Within MACE-MPA-0 (machine-learned potential), FeZr3Hf3Se2 in P-62m (1/1 SL) is found to have an elastic constant C44 of 83.16 GPa, a highest zone-centre vibration of the computed cell of 213.8 cm⁻¹, a Poisson's ratio (Hill average) of 0.328, a longitudinal speed of sound in a polycrystal of 4.669 km/s, a transverse speed of sound in a polycrystal of 2.365 km/s and an elastic Debye temperature of 294.2 K.
CoTa2 in I4/mcm was studied in r²SCAN, where its formation energy equals -0.2 eV per atom.
Within LDA (VWN), Sc3C in R-3m is found to have a density of states within about 0.4 eV of the Fermi level of 1.181 states/eV per atom.
PtV2Nb2 in P2/m (1/1 SL) was studied in OFR2, where its density of states within about 0.4 eV of the Fermi level equals 1.151 states/eV per atom.
Within MACE-MPA-0 (machine-learned potential), Al3Ni2CoPtRu in R3m (1/1 SL) is found to have a bulk modulus of 184 GPa.
Sn8AuCuNi2 in P4/mmm (2/2 SL) was studied in r²SCAN, where its volume equals 22 Å³ per atom.
Within MACE-MPA-0 (machine-learned potential), PbInLu6C2 in P4/mmm (1/1 SL) is found to have a formation energy of -0.6 eV per atom.
Within GGA-PBEsol, NbAu3Zn2 in P4/mmm is found to have a formation energy of -0.2 eV per atom.
Pd2Cu2Ni3Mo in Pmm2 (1/1 SL) was studied in BLYP, where its density of states within about 0.4 eV of the Fermi level equals 1.030 states/eV per atom.
Within DFT-LDA, NiSiGe in P4/mmm (2/2 SL) is found to have a calculated band gap of 0.0 eV.
CoRuTiSc in P4mm was studied in GGA-PBEsol, where its volume equals 14 Å³ per atom.
ordered IrSn0.5Ge0.5 in Pmma (1/1 SL) was studied in MS2 (remark: doubtful: it includes the strain energy of another functional's geometry), where its formation energy equals -0.2 eV per atom.
Within r²SCAN, HfCs2F4Br2 in C2/m is found to have an electron effective mass of 2.76 electron masses.
Within evGW0@PBEsol, chalcopyrite CuBSe2 is found to have an onset of strong absorption (10 per μm) of 3.097 eV, a reflectance at 589 nm of 27.08 %, a refractive index at 589 nm of 3.170, an extinction coefficient at 589 nm of 0.000, a refractive index at 193 nm of 2.695 and an extinction coefficient at 193 nm of 1.532.
Within MACE-MPA-0 (machine-learned potential), SnCuU in P6_3/mmc is found to have a formation energy of 0.0 eV per atom.
Within GGA-PBEsol, AgNiCu2Co2 in Amm2 (1/1 SL) is found to have a density of states within about 0.4 eV of the Fermi level of 1.143 states/eV per atom, a spin polarisation near the Fermi level of -69.29 % and a largest spin moment on one atom of 1.693 μB.